## GaBO3 (R-3c), on the lattice of AlBO3
GGA-PBE results
CBM effective mass: 0.61 m₀

## alpha-LiBO$_{2}$, -0.5% isotropic strain within the (001) plane
GLLB-SC results
CBM effective mass: 0.67 m₀

## AgCuBr$_{2}$ (R$\bar{3}$m)
r2SCAN meta-GGA results
CBM effective mass: 0.21 m₀

## Sn$_{5}$S$_{3}$Se$_{7}$ (Cm), biaxially strained by +2.4% in the (010) plane, cell otherwise fixed
PBE+D3(BJ) results
CBM effective mass: 0.35 m₀

## Cs$_{2}$InBiF$_{6}$ (Fm$\bar{3}$m)
PBEsol+D3(BJ) results
CBM effective mass: 0.38 m₀

## GeSiO4 (P21/c), +0.75% uniaxial strain along [001]
GGA-PBEsol results
CBM effective mass: 0.35 m₀

## In$_{2}$GaAl$_{3}$N$_{6}$ (P3m1)
DFT-LDA results
CBM effective mass: 0.17 m₀

## H-LaBO$_{3}$, under uniaxial strain of -1% in the [001] direction
PBE+D3 results
CBM effective mass: 2.76 m₀

## ZnS (P6$_{3}$mc)
GGA-PBEsol results
CBM effective mass: 0.17 m₀
experiment: ZnS (phase not stated): electron mass = 0.27 m_e

## HfTiZr$_{2}$O$_{8}$ (P$\bar{4}$2m), +3% strain along the [001] axis, no transverse cell relaxation
GGA-PBEsol results
CBM effective mass: 2.37 m₀

## CdHgZn$_{3}$S$_{5}$ (R3m), -0.8% isotropic strain within the (0001) plane
WC results
CBM effective mass: 0.12 m₀

## K3Mo2O7Cl (P63/mmc)
AM05 results
CBM effective mass: 3.21 m₀

## Cs$_{2}$TiCl$_{6}$ (Fm$\bar{3}$m), at 1.5 GPa
GGA-PBEsol results
CBM effective mass: 2.13 m₀

## matlockite-type BiOCl
PBE+D3(BJ) results
CBM effective mass: 0.38 m₀

## InF$_{3}$ (R$\bar{3}$c)
PBEsol+D3(BJ) results
CBM effective mass: 0.49 m₀

## HfZrTi$_{2}$O$_{8}$ (C2/m), +1% isotropic strain within the (100) plane
GGA-PBEsol results
remark: doubtful
CBM effective mass: 0.96 m₀

## 14H-SiC
PBE+D3 results
CBM effective mass: 0.47 m₀
experiment: SiC (α, P63mc): electron mass = 0.62 m_e (weighted average over directions)

## Ge4Se3Te (Pm)
SCAN results
CBM effective mass: 0.29 m₀

## SnSiO$_{4}$ (P2)
GGA-PBE results
CBM effective mass: 0.53 m₀

## LiCaP (P$\bar{6}$2m)
GGA-PBEsol results
CBM effective mass: 0.35 m₀

## Ta$_{2}$O$_{5}$ (Cmmm), -1% isotropic strain within the (001) plane
rev-vdW-DF2 results
remark: doubtful
CBM effective mass: 0.40 m₀

## Sn2SSe (Amm2)
rev-vdW-DF2 results
CBM effective mass: 0.19 m₀

## HfTi$_{2}$SiO$_{8}$ (Pmm2)
PW91 results
CBM effective mass: 0.81 m₀

## NaCl-type RbBr, at 3 GPa
DFT-LDA results
CBM effective mass: 0.33 m₀